transition-state theory on rev-vdW-DF2//r2SCAN+rVV10 gives the reaction [C6H7N]* + HfCl4 → [C6H7N]·HfCl4 at a full inhibitor layer of aniline (bound by aniline → aniline*; 3.3 per nm²), less one molecule per cell, on amorphous HfO2 with 6.7 F per nm² (1.19 nm² cell, gas at 10 Pa) (remark: not checked against measurements; one patch of a glass that a learned potential made; the slab has a lower form; with estimated vibrations) a log10[k(250 °C)/s⁻¹] for the adsorbed precursor state reacting of 3.7.

transition-state theory on optB88-vdW//r2SCAN+rVV10 gives dicobalt hexacarbonyl tert-butylacetylene adsorbed on a full inhibitor layer of butanethiol (bound by BuSH → C4H9S* + ½ H2; 5.7 per nm²) on bare ruthenium(0001) (slab cell with a surface area of 1.57 nm²) (remark: not checked against measurements; with estimated vibrations) a log10 of the rate constant for non-dissociative desorption in s⁻¹ at 150 °C of 9.3, a log10 of the rate constant for non-dissociative desorption in s⁻¹ at 250 °C of 11.1 and a log10 of the rate constant for non-dissociative desorption in s⁻¹ at 350 °C of 12.4.

transition-state theory on HSE06-D3(BJ)//r2SCAN+rVV10 predicts that the reaction Ru(CO)3(tmm·H)* + H2 → RuH(CO)3* + tmm·H2 on amorphous MoO3 with 4.1 OH per nm² (a model of molybdenum's native oxide), carrying the product of O-H* + Ru(tmm)(CO)3 → O-Ru(CO)3(tmm·H)* (at a gas pressure of 10 Pa, in a 1.46 nm² simulation cell) (remark: not checked against measurements; one patch of a glass that a learned potential made) has a log10 of the net rate per site in s⁻¹ at 150 °C, for this reaction in the absence of competing ones of -10.7, a log10 of the net rate per site in s⁻¹ at 250 °C, for this reaction in the absence of competing ones of -8.1, a log10 of the net rate per site in s⁻¹ at 350 °C, for this reaction in the absence of competing ones of -6.4 and a log10 of the net rate per site in s⁻¹ at 450 °C, for this reaction in the absence of competing ones of -5.1.

transition-state theory on r2SCAN+rVV10 gives MoO2Cl2 adsorbed on a full inhibitor layer of acetic acid (bound by AcOH → C2H3O2* + ½ H2; 5.2 per nm²), less one molecule per cell, on bare c-TaN(100) (distorted) (at a gas pressure of 10 Pa, in a 1.54 nm² simulation cell) (remark: not checked against measurements; its electronic state is in doubt; the ideal slab's distortion is peculiar to this cell; with estimated vibrations) a log10 θeq of the intact molecule at 400 °C, neglecting reactions of 0.0.

transition-state theory on rev-vdW-DF2//r2SCAN+rVV10 predicts that the reaction HfCl4 → HfCl3* + Cl* at a full inhibitor layer of butyltrihydroxysilane (bound by Si(nBu)(OH)3 → SiC4H11O3* + ½ H2; 5.4 per nm²) on bare copper(111) (at a gas pressure of 10 Pa, in a 1.48 nm² simulation cell) (remark: not checked against measurements; from a constrained structure, not a true saddle; includes a rearrangement of the surface; other bonds change too; the product can fall back, so it assumes a further step that takes 1 s; the reference layer relaxed to a lower form; the top may be a constrained point on the way into the layer; with estimated vibrations) has a log10 of the net rate per site in s⁻¹ at 150 °C, for this reaction in the absence of competing ones of -21.3, a log10 of the net rate per site in s⁻¹ at 250 °C, for this reaction in the absence of competing ones of -19.5 and a log10 of the net rate per site in s⁻¹ at 350 °C, for this reaction in the absence of competing ones of -18.3.

transition-state theory on r2SCAN+rVV10 predicts that the reaction HfCl4 → HfCl3* + Cl* at a full inhibitor layer of FC6H4NH2 (bound by FC6H4NH2 → C6H5NF* + ½ H2; 2.7 per nm²), less one molecule per cell, on bare tungsten(110) (at a gas pressure of 10 Pa, in a 1.48 nm² simulation cell) (remark: not checked against measurements; from a constrained structure, not a true saddle; with estimated vibrations) has a log10 of the net rate per site in s⁻¹ at 150 °C, for this reaction in the absence of competing ones of 4.2, a log10 of the net rate per site in s⁻¹ at 250 °C, for this reaction in the absence of competing ones of 4.1 and a log10 of the net rate per site in s⁻¹ at 350 °C, for this reaction in the absence of competing ones of 4.1.

optB88-vdW//r2SCAN+rVV10 gives the reaction [C3H4F3S]* + MoCl5 → Cl* + [C3H4F3S]MoCl4 at a full inhibitor layer of CF3C2H4SH (bound by CF3C2H4SH → C3H4SF3* + ½ H2; 5.6 per nm²), less one molecule per cell, on TiN (100), bare (slab cell with a surface area of 1.78 nm²) (remark: not checked against measurements; in the adsorbed product the ligand only bridges to the surface; other bonds change too) a ΔEr for forming the adsorbed products from the non-interacting reactants of -1.36 eV.

transition-state theory on r2SCAN+rVV10 predicts that the reaction Si(NCO)4 → Si(NCO)3* + NCO* at a full inhibitor layer of aniline (bound by aniline → C6H6N* + ½ H2; 2.6 per nm²), less one molecule per cell, on bare Mo(110) (1.54 nm² cell, gas at 10 Pa) (remark: not checked against measurements; the product can fall back, so it assumes a further step that takes 1 s; with estimated vibrations) has a log10 of the net rate per site in s⁻¹ at 150 °C, for this reaction in the absence of competing ones of 2.4, a log10 of the net rate per site in s⁻¹ at 250 °C, for this reaction in the absence of competing ones of 1.9 and a log10 of the net rate per site in s⁻¹ at 350 °C, for this reaction in the absence of competing ones of 1.6.

optB88-vdW//r2SCAN+rVV10 predicts that the reaction C4H7O2* + H2O → nPrCOOH + OH* at a full inhibitor layer of butanoic acid (bound by nPrCOOH + NH2* → C4H7O2* + NH3; 4.3 per nm²) on amorphous Si3N4 with 4.3 NH2 and 4.3 NH per nm² (1.16 nm² cell) (remark: r2SCAN+rVV10 missed its lab check on layers' densities and losses; its edge-sharing tetrahedra may be unusually reactive; one patch of a glass that a learned potential made; the slab has a lower form) has a ΔEr for forming the adsorbed products from the non-interacting reactants of -0.43 eV, a reaction energy between isolated reactants and isolated products of 0.34 eV and a desorption energy of the gaseous by-product of 0.77 eV.

transition-state theory on HSE06-D3(BJ)//r2SCAN+rVV10 predicts that the reaction Ru(CO)3(C4H5)* + H2 → Ru(CO)2(C4H5)(H2)* + CO on wurtzite CoO(0001) with 5.7 bridging OH per nm² (a model of cobalt's native oxide), carrying the product of Ru(tmm)(CO)3 → C7H5O3Ru* + H* (by C-H scission, and then H2O leaves to the gas, taking the surface's OH with it) (1.40 nm² cell, gas at 10 Pa) (remark: not checked against measurements; a lower path may exist; the precursor's own reaction is doubtful) has a log10 of the net rate per site in s⁻¹ at 150 °C, for this reaction in the absence of competing ones of -27.2, a log10 of the net rate per site in s⁻¹ at 250 °C, for this reaction in the absence of competing ones of -21.4, a log10 of the net rate per site in s⁻¹ at 350 °C, for this reaction in the absence of competing ones of -17.5 and a log10 of the net rate per site in s⁻¹ at 450 °C, for this reaction in the absence of competing ones of -14.6.

transition-state theory on HSE06-D3(BJ)//r2SCAN+rVV10 predicts that the reaction C3H9Si* + HNMe2 → C5H15NSi + H* (HNMe2 = dimethylamine) at a full inhibitor layer of (dimethylamino)trimethylsilane (bound by SiMe3(NMe2) + H* → SiC3H9* + C2H7N; 0.7 per nm²) on methylated a-SiO2 slab modeling SiOCH, bearing 2.8 Si-CH3 groups and 1.4 OH groups per nm² (at a gas pressure of 10 Pa, in a 1.45 nm² simulation cell) (remark: r2SCAN+rVV10 missed its lab check on layers' densities and losses; a higher saddle may lie on the way; one patch of a glass that a learned potential made; the slab may have a lower form) has a log10 of the net rate per site in s⁻¹ at 150 °C, for this reaction in the absence of competing ones of -11.6, a log10 of the net rate per site in s⁻¹ at 250 °C, for this reaction in the absence of competing ones of -9.6, a log10 of the net rate per site in s⁻¹ at 350 °C, for this reaction in the absence of competing ones of -8.2 and a log10 of the net rate per site in s⁻¹ at 450 °C, for this reaction in the absence of competing ones of -7.1.

transition-state theory on optB88-vdW//r2SCAN+rVV10 gives the reaction N-H* + Ru(EtCp)2 → N-Ru(EtCp)* + EtCpH (Ru(EtCp)2 = bis(ethylcyclopentadienyl)ruthenium) at a full inhibitor layer of (dimethylamino)trimethylsilane (bound by SiMe3(NMe2) + H* → SiC3H9* + C2H7N; 2.5 per nm²) on amorphous Si2N2O surface terminated with 1.7 NH2, 3.4 OH and 3.4 NH groups per nm² (at a gas pressure of 10 Pa, in a 1.18 nm² simulation cell) (remark: not checked against measurements; a higher saddle may lie on the way; from a constrained structure, not a true saddle; its edge-sharing tetrahedra may be unusually reactive; one patch of a glass that a learned potential made; the slab has a lower form; with estimated vibrations) a log10 of the net rate per site in s⁻¹ at 150 °C, for this reaction in the absence of competing ones of -32.4, a log10 of the net rate per site in s⁻¹ at 250 °C, for this reaction in the absence of competing ones of -26.5 and a log10 of the net rate per site in s⁻¹ at 350 °C, for this reaction in the absence of competing ones of -22.5.